compound & space group & system & functional & distance from the Si atom to its nearest neighbour, Ge (charge -1) [Å] & displacement of the Si atom from the lattice site (charge -1) [Å] & distance from the Si atom to its nearest neighbour, Ge (charge -2) [Å] & displacement of the Si atom from the lattice site (charge -2) [Å] \\
\hline
ordered GeSe0.75S0.25 & P-1, no. 2 & Si incorporated on the Se sublattice, atomically ordered alloy, substitution at the 2i Wyckoff site, 3 neighbouring Ge atoms, average site–Ge distance 2.57 Å & HSE06 & 2.46 & 0.19 & 2.46 & 0.08 \\